zinc-blende GaAs (space group F-43m), N on As's site next to O on As's site, charge 0, spin 1/2, about Cs symmetry, nucleus: O with 3 Ga at 1.99 to 2.00 Å, part of the defect, 3.26 Å from the atom with the most spin
functional: r2SCAN on HSE06 geometries
remark: this charge is never the stable one; in a test radical the isotropic part was over 25% off the all-electron value
isotropic ¹⁷O hyperfine coupling a: -55.4 MHz
axial ¹⁷O hyperfine coupling b (A∥ = a + 2b): -4.81 MHz

amorphous InGaZnO4, O atom (bonded to 1 In, 1 Ga and 2 Zn; 3.21 Å from the defect) at an O vacancy with one H 2.3 Å away (charge -1; as H on metal; the missing O was bonded to 1 In and 2 Ga; the metals nearest to the vacant site are Ga at 1.5 Å, Zn at 1.6 Å, Zn at 2.3 Å, Ga at 2.5 Å and Ga at 3.0 Å)
functional: r2SCAN
remark: not checked against measurements; a learned potential made the glass; metals trap two of the electrons, and in HSE06 such forms are almost never as stable as charge +1; without the cell's charged background, about 0.2 eV higher per unit of positive charge; with the core hole its sign may differ
initial-state O 1s binding-energy shift (relative to its element's mean in the defect-free film): 0.03 eV
initial-state O 1s binding-energy shift (relative to the same atom without the defect): -0.14 eV

pristine Nb(110), ordered monolayer of the amine C4H11N (R-NH2 → RNH2*, R = butyl), 4.34 molecules per nm², 1 per cell
functional: optB88-vdW on rev-vdW-DF2 geometries
remark: not checked against measurements
reaction energy per molecule (from the uncoated surface and the gas, negative if favourable): -1.34 eV

Pca2₁ ZrO2 with Si on 3.12% and Sn on 3.12% of the cation sites, stress-free, one quasi-random Zr30SiSnO64 cell
functional: HSE06
remark: not checked against measurements
Hill bulk modulus: 179 GPa
Hill shear modulus: 90 GPa